Compound	Space group	Method	Remark	Result
Pb3Ta2O8	R-3m	hybrid DFT (HSE06)	-	computed bandgap energy 4.2 eV
Si5C4Ge	I-4m2	MS-B86bl	-	computed bandgap energy 0.0 eV
Fr2Na3Cl5	C2/m	DFT (r2SCAN)	doubtful	hole effective mass (harmonic mean over directions) 3.837 m_0
As2Ga4PSb	I-4	DFT (r2SCAN)	-	hole effective mass (harmonic mean over directions) 0.134 m_0; enthalpy of mixing ΔH_mix from the I-42m end members Ga4P3Sb and Ga4As3Sb 4.457 meV per atom